| crystal | space group | functional | computed min. direct gap [eV] |
|---|---|---|---|
| orthorhombic ordered SrSe$_{0.8}$Te$_{0.2}$ | Immm, #71 | GW (G0W0 from HSE06) | 3.614 |